Computed values

Q: What does r2SCAN ΔSCF on r2SCAN+rVV10 geometries give for a Si atom (in C2H6NSi; bonded to N, and to 3 Mo of the surface) of reacted SiH3(NMe2) (split into C2H6NSi (on Mo) and 3 × H (on Mo)) on uncovered (110) face of molybdenum (adsorption density 0.89 nm⁻²) (remark: its lab check passed, but had no case like this; other products may be lower)?
A: The E$_{B}$(Si 2p3/2) (E$_{F}$ = 0, calibrated to one experimental line) is 99.08 eV.

Q: What does HSE06 ΔSCF on r2SCAN+rVV10 geometries give for a surface Si atom (bonded to 2 Si and Ge, and to S of the adsorbate; 0.7 Å below the adsorbate-free surface's top heavy atom) beside intact adsorbed EtSH on buckled-dimer Si$_{0.5}$Ge$_{0.5}$(100)p(2×2) surface without adsorbates (adsorption density 0.82 nm⁻²) (remark: its lab check passed, but had no case like this; one random arrangement of the alloy)?
A: The Si 2p3/2 core-level binding energy (CLBE, from the surface's pre-adsorption vacuum level, aligned to one measured peak) is 104.76 eV and the Si 2p3/2 chemical shift referenced to the substrate's own Si 2p3/2 line is 0.53 eV.

Task: estimate the PBEsol ΔSCF on r2SCAN+rVV10 geometries result for a Si atom (bonded to 2 H and 2 N, and to O of the surface) of intact adsorbed SiH2(NEt2)2 on bare m-ZrO$_{2}$($\bar{1}$11) surface (adsorption density 0.75 nm⁻²) (remark: its lab check passed, but had no case like this).
Answer: Si 2p3/2 core-level binding energy (CLBE, from the surface's pre-adsorption vacuum level, aligned to one measured peak) 105.92 eV

Q: What does PBEsol ΔSCF on r2SCAN+rVV10 geometries give for a Si atom (in a molecule with no bond to the surface; bonded to 2 H and 2 N) of intact adsorbed SiH2(NHtBu)2 on β-Si$_{3}$N$_{4}$(0001) slab terminated by 6.0 NH$_{2}$ and 6.0 NH per square nanometer of surface (adsorption density 0.67 nm⁻²) (remark: its lab check passed, but had no case like this)?
A: The Si 2p3/2 core-level binding energy (CLBE, from the surface's pre-adsorption vacuum level, aligned to one measured peak) is 105.08 eV and the Si 2p3/2 chemical shift referenced to the substrate's own Si 2p3/2 line is 0.53 eV.